Simulation summary

Within Boltzmann transport in two models of scattering (r2SCAN's bands fitted to HSE06's, with spin-orbit coupling), monoclinic Sr3SnI2 (C2/m, No. 12) (temperature: 900, bands: hse06, doping: 19) is found to have a two-signed Seebeck coefficient at 900 K of -212 uV/K.